First-principles data

monoclinic Ca$_{2}$HfPbO$_{6}$ in P2$_{1}$/c / MACE-MPA-0 (machine-learned potential) / E$_{f}$: -2.7 eV atom⁻¹
monoclinic NaGaAs(001) in C2/m, 21.3 Å film / LAK / computed lowest direct band-gap energy E$_{dir}$: 1.071 eV
tetragonal HfCuGeSi(100) in P4/nmm, 11.1 Å film / LDA / vacuum work function: 4.5 eV
monoclinic Li$_{2}$BaCaP$_{2}$ in C2/m / DD-PBE0 / computed electronic band gap: 1.2 eV
W$_{5}$Ag, (010) thin film, about 14 Å thick ({100} on the underlying cubic axes) / HSE06 / computed electronic band gap: 0.0 eV
Ag2Pd3 in Fmmm / PBEsol / average DOS within approximately ±0.4 eV of the Fermi level: 0.940 states/eV per atom
monoclinic Sc$_{4}$CNSe$_{2}$ in P2/m, neutral Sc-site vacancy ($\mathrm{V_{Sc}}$) (next to 2 C and 1 N), 32-atom cell, from the pure elements / r²SCAN+SOC (remark: doubtful: it includes the strain energy of another functional's geometry) / E$_{form}$: 4.1 eV
TaMnFeSn in F-43m, (110) surface, 10.7 Å film / r2SCAN / γ$_{surf}$: 1.3 J/m²
Ba2CdPoO6 in Fm-3m, As substituting for Po, 1 in 4 / HSE06 / computed maximum gap around the Fermi energy: 1.270 eV / computed energy gap between occupied and unoccupied states: 0.752 eV / net μ$_{spin}$ per cell: 1 μ_B / largest local magnetic moment (spin contribution): 0.155 μ_B
Pb2OF2 in P42/nmc, (100) surface, 12.3 Å film / r2SCAN / γ$_{surf}$: 0.4 J/m²
CaAlSiH in P3m1, (11-20) surface, 8.2 Å film / LDA / E$_{vac}$ − E$_{VBM}$: 4.4 eV
Mo3MnGa2C2 in P3m1, neutral N interstitial, 32-atom cell / r2SCAN / maximum host-atom displacement Δr$_{max}$: 0.181 Å